Calculated properties

* magnesium copper zinc phosphide (Mg3Cu2Zn2P4) (space group P-3m1), electrons: r²SCAN + SOC (remark: The undoped crystal's own electrons and holes change the coefficient by 10 μV/K or more up to 10²⁰ per cm³ at 300 K, up to 10²⁰ at 600 K and up to 10²⁰ at 900 K, and the second set's often at heavier doping and lower temperature too. Those values hang on the overlap, and on giving electrons and holes the same relaxation time. r2SCAN can close a real gap. HSE06 gives these bands a gap of 0.13 eV) thermoelectric power (TEP) at 900 K with doping of 1e+18 per cubic centimetre -15 uV/K, thermoelectric power (TEP) at 900 K with doping of 1e+19 per cubic centimetre -18 uV/K, thermoelectric power (TEP) at 900 K with doping of 1e+20 per cubic centimetre -43 uV/K, thermoelectric power (TEP) at 900 K with doping of 1e+21 per cubic centimetre -76 uV/K
* SbOF3 (space group P-1), holes: HSE06 + SOC (remark: The holes are so heavy that they may hop rather than move in bands, which the calculation assumes) thermoelectric power (TEP) at 900 K with doping of 1e+18 per cubic centimetre 832 uV/K, thermoelectric power (TEP) at 900 K with doping of 1e+19 per cubic centimetre 633 uV/K, thermoelectric power (TEP) at 900 K with doping of 1e+20 per cubic centimetre 435 uV/K, thermoelectric power (TEP) at 900 K with doping of 1e+21 per cubic centimetre 236 uV/K